## CuAl₂ (space group I4/mcm), freestanding 1.12-nm-thick (101)-oriented thin film, 18 atomic layers thick, terminated on each side by Al 0.34 Å above the next Cu plane before relaxation, ordered top-side Cl adsorption at 4.3×10¹⁴ atoms/cm²
r2SCAN results
density of states at the Fermi level (per atom of the conductor): 0.278 states/(eV atom)